* (3-aminopropyl)triethoxysilane adsorbed on 4H-SiC(0001), with one OH on each top Si atom, coverage 0.56 per nm², intact: r2SCAN+rVV10 (remark: an idealized termination) shortest donor-H-to-acceptor distance in O-H···N hydrogen bonds from the surface 1.58 Å, largest change in carbon-oxygen bond length on adsorption 0.018 Å, largest change in silicon-oxygen bond length on adsorption 0.010 Å
* amorphous SiO2 with 4.1 OH per nm², carrying the product of O-H* + MoO2Br2 → O-MoO2Br* + HBr, H2 adsorbed, 1.45 nm² cell: transition-state theory on HSE06-D3(BJ)//r2SCAN+rVV10 (remark: not checked against measurements; one patch of a glass that a learned potential made; the slab has a lower form) Ea(molecular desorption, 250 °C) in the Arrhenius rate law 0.07 eV, log10 of the rate coefficient for molecular desorption in s⁻¹ at 150 °C 12.1, log10 of the rate coefficient for molecular desorption in s⁻¹ at 250 °C 12.3, log10 of the rate coefficient for molecular desorption in s⁻¹ at 350 °C 12.4, log10 of the rate coefficient for molecular desorption in s⁻¹ at 450 °C 12.5
* HfZrO4 in Pc, interstitial N, polar orthorhombic phase, Hf and Zr in alternate (001) planes, charge 0, spin 1/2, about C1 symmetry, nucleus: O with 2 Zr at 2.01 to 2.22 Å and 1 Hf at 2.14 Å, 2.53 Å from the atom with the most spin: DD-PBE0 on HSE06 geometries isotropic ¹⁷O hyperfine constant A_iso -9.57 MHz, oxygen-17 anisotropic hyperfine constant b, defined by A∥ = a + 2b -4.94 MHz, net unpaired spin inside the atomic Voronoi polyhedron 0.029 electrons
* clean (110) surface of molybdenum, In atom (bonded to 3 C, and to 3 Mo of the surface) of intact adsorbed InMe3, coverage 0.89 per nm²: r2SCAN+rVV10 (remark: partly dissociated, with a bond stretched by over 18%; at best metastable, as a reacted form is lower) smallest bonded In–C distance 2.19 Å, max. In-C bond distance 2.58 Å, distance from In to the nearest surface Mo atom 2.92 Å, maximum bond length r_max(In–Mo_surf) 3.19 Å, vertical offset Δz from the highest non-H atom of the pre-adsorption surface 2.4 Å
* gaseous Ti(OMe)3(SMe)⁻, doublet, anion of: (methanethiolato)trimethoxotitanium: ωB97X-D3(BJ) maximum spin population on one MeO ligand (Hirshfeld) 0.05, Hirshfeld spin population on the methanethiolato ligand 0.05
* a single Cu adatom on Ta(110) with Co in a quarter of its top layer: r2SCAN+rVV10 (remark: not checked against measurements; the slab's magnetism may be an artefact; the added element's arrangement is assumed) Ed (hopping, easiest direction) 0.572 eV, activation energy for adatom exchange with a surface atom 0.769 eV
* a-In–Ga–Zn–O with cation ratio In:Ga:Zn = 2:1:2, Ga atom (bonded to 5 O at 1.86 to 2.06 Å), defect-free, quenched sample 3: LAK on r2SCAN geometries (remark: such values missed their lab check; a learned potential made the glass) ⁷¹Ga quadrupole coupling constant (C_Q) -12.9 MHz
* Al_Zn-H complex near the a-HfO2/a-InGaZn4O7 interface, 6.8 Å into the amorphous InGaZn4O7 from interface 1: r²SCAN (remark: one site in one model; this method missed its lab check) O-H bond distance, charge state +2 0.971 Å, harmonic O-H stretching-mode wavenumber (q = +2) 3646 cm-1, O-H stretching-mode wavenumber including anharmonicity, charge state +2 3455 cm-1, harmonic O–D stretching frequency, charge state +2 2654 cm-1, anharmonic O-D stretching frequency, charge state +2 2553 cm-1
* added Ru atom in a-Ta50Si20N30, relaxed from the largest voids, mean over sites: r²SCAN (remark: a learned potential made the glass) Bader charge of Ru at its equilibrium site -0.92 e, Ru Bader volume at the local minimum 18.6 Å3, magnetic moment of Ru at its equilibrium site 0.0 Bohr magnetons, shortest Ru–X distance (X = any atom), relaxed geometry 2.24 Å
* otherwise bromine-terminated Si(001) 2x1 surface, reaction Si2H6(g) → Si2H5* + H* (dissociative adsorption) at the two atoms of one dimer (bare Si and bare Si), 2.36 nm² cell: rev-vdW-DF2//r2SCAN+rVV10 (remark: r2SCAN+rVV10 missed its lab check on barriers) activation energy from the adsorbed state 0.22 eV, apparent activation energy (TS relative to the separated reactants) -0.35 eV, backward reaction barrier 1.85 eV, overall activation energy, largest rise from any state to a later one 0.22 eV
* bixbyite indium oxide in Ia-3, fluorine at an interstitial site neighboring hydrogen at an interstitial site, charge 0, C1 symmetry, local vibrational mode: the highest of 6, mainly a stretch of O-H: r²SCAN H→D isotope shift of the defect's harmonic vibrational frequency -942.9 cm-1, ratio of harmonic wavenumbers before and after replacing the H atom in the defect with deuterium 1.375, ¹⁶O → ¹⁸O isotope shift of the harmonic frequency for an O atom 0.98 Å from the defect H atom -10.8 cm-1
* amorphous WO3 with an OH density of 4.1 nm⁻², as a model of native W oxide, tetrakis(tert-butoxo)hafnium adsorbed, 1.46 nm² cell: HSE06-D3(BJ)//r2SCAN+rVV10 (remark: not checked against measurements; one patch of a glass that a learned potential made) energy change on adsorption of the intact molecule (negative if bound) -1.39 eV
* Ge–O bond cleavage in Ge(OH)3-OGeH3 (a cluster model of GeO2) by HF in aqueous solution, 3 further explicit waters, etchant at 1 mol/L, associative path: r2SCAN-D4/SMD//B3LYP-D4 (remark: this method missed its lab check) overall free-energy barrier ΔG‡ (25 °C, largest climb from the reactants or any earlier minimum) 33.1 kJ mol⁻¹, log10 of the Eyring rate constant per bond (s⁻¹) at 25 °C and 1 M etchant 7.0
* GeH4 on clean monoclinic ZrO2(-111), coverage 0.75 per nm², intact: HSE06-D3//r2SCAN+rVV10 (remark: not checked against measurements) E_ads (negative for stable adsorption) -0.54 eV
* an isolated pair of neutral N and Au atoms, lowest electronic state found, relative to the separate atoms: scalar-relativistic ωB97M-V (remark: not checked against measurements) interaction potential at an internuclear distance of 0.5 Å 857.6 eV, interaction potential at an internuclear distance of 0.6 Å 472.1 eV, interaction potential at an internuclear distance of 0.7 Å 264.7 eV, interaction potential at an internuclear distance of 0.8 Å 152.1 eV, interaction potential at an internuclear distance of 0.9 Å 89.30 eV, interaction potential at an internuclear distance of 1 Å 52.78 eV
* SiMe3(NEt2) adsorbed on β-Si3N4(0001) with 6.0 F and 6.0 NH per nm², coverage 0.67 per nm², intact: r2SCAN+rVV10 surface deformation energy 0.01 eV, distortion energy of the adsorbate, E_dist,ads 0.02 eV, interaction energy between the deformed adsorbate and the deformed surface -0.62 eV, Ec^nl contribution to E_ads -0.46 eV
* a bilayer of α-In2Se3 (fourfold side down) on α-In2Se3 (fourfold side up) sliding from AcBbA BcCaB to AcBbA CaAbC stacking, at +2% biaxial strain, sites lettered from the bottom, anions in capitals: LDA (remark: not checked against measurements) monolayer 2D elastic constant C11 63.7 N/m, monolayer 2D elastic constant C12 23.2 N/m
* a-Al2O3 (7.2 OH/nm²), reaction [C8H17S]* + MoO2Cl2 → Cl* + [C8H17S]MoO2Cl at a full inhibitor layer of 1-octanethiol (bound by OctSH + OH* → C8H17S* + H2O; 4.5 per nm²), less one molecule per cell,, 1.11 nm² cell, gas at 10 Pa: transition-state theory on r2SCAN+rVV10 (remark: not checked against measurements; from a constrained structure, not a true saddle; one patch of a glass that a learned potential made; the slab has a lower form; the true top may be higher; with estimated vibrations) activation energy for reaction out of the adsorbed state from the Arrhenius equation at 400 °C 0.50 eV, log10 A (s⁻¹), reaction from the adsorbed state, 400 °C 13.2, log10[k(400 °C)/s⁻¹] for the adsorbed precursor state reacting 9.5, log10 of the reverse rate constant in s⁻¹ at 400 °C 9.9, base-10 logarithm of the reactive sticking coefficient, 400 °C -1.7
* perovskite SrTiO3/LaScO3 (111) superlattice, 1 and 1 cation planes in turn, stress-free, space group Pc: HSE06 on r2SCAN+rVV10 geometries (remark: not checked against measurements) calculated VBM–CBM gap 4.6 eV
* gaseous GaFBr2, name: dibromofluorogallium: r2SCAN-D4//ωB97X-D3(BJ) (remark: not checked against measurements) adiabatic IP 10.66 eV, electron affinity (vertical) 0.75 eV, EA_adiab 2.06 eV, vertical detachment energy of the anion 3.23 eV
* Zn/Ni(111) adlayer system with atomic Zn, 0.85 nm² cell: rev-vdW-DF2 (remark: not checked against measurements) average adsorption energy per adsorbate at a coverage of 1.2 nm⁻² (negative if bound) -1.52 eV, average adsorption energy per adsorbate at a coverage of 11.8 nm⁻² (negative if bound) -1.66 eV, average adsorption energy per adsorbate at a coverage of 14.2 nm⁻² (negative if bound) -1.67 eV, average adsorption energy per adsorbate at a coverage of 16.5 nm⁻² (negative if bound) -1.63 eV, average adsorption energy per adsorbate at a coverage of 18.9 nm⁻² (negative if bound) -1.61 eV
* Si at the Σ11 (113)[1-10] STGB of Rh (fcc), substituting for Rh, 1.19 solute atoms per nm²: r²SCAN minimum Si–Rh separation 2.42 Å, Bader charge of the Si solute 0.77 e, expansion normal to the boundary relative to the clean boundary -0.02 Å
* AlN(10-10) passivated with NH2 on Al and H on N, one on each top-layer atom, reaction N-H* + Sn(NMe2)4 → N-Sn(NMe2)3* + HNMe2 (first ligand exchange), 0.93 nm² cell: transition-state theory on HSE06-D3(BJ)//r2SCAN+rVV10 (remark: r2SCAN+rVV10 missed its lab check on barriers; a higher saddle may lie on the way; a lower path may exist; crowded by its periodic images) base-10 logarithm of the rate constant (s⁻¹) at 100 °C, with the adsorbed state as the initial state 0.9, base-10 logarithm of the rate constant (s⁻¹) at 200 °C, with the adsorbed state as the initial state 3.4, base-10 logarithm of the rate constant (s⁻¹) at 300 °C, with the adsorbed state as the initial state 5.0, base-10 logarithm of the rate constant (s⁻¹) at 400 °C, with the adsorbed state as the initial state 6.2
* an isolated pair of neutral Si and K atoms, lowest electronic state found, head-on collision, by centre-of-mass energy: scalar-relativistic MP2 (remark: not checked against measurements) closest-approach distance at 1 eV 2.143 Å, closest-approach distance at 3 eV 1.932 Å, closest-approach distance at 10 eV 1.550 Å, closest-approach distance at 30 eV 1.250 Å, closest-approach distance at 100 eV 0.953 Å, closest-approach distance at 300 eV 0.660 Å